Calculated properties

formula, symmetry, theory, result
trigonal Ca9Pd, "P-31m, #162", r²SCAN, volume per atom 40.0 Å³ per atom
monoclinic AlIn3K4P4, "Pm, #6", r²SCAN, volume per atom 28.2 Å³ per atom
Ba2GdSbO6, Fm-3m, r²SCAN, B0 141 GPa
hexagonal GeNi2, "P-62m, #189", r²SCAN, shear modulus G 57 GPa; E-modulus 156 GPa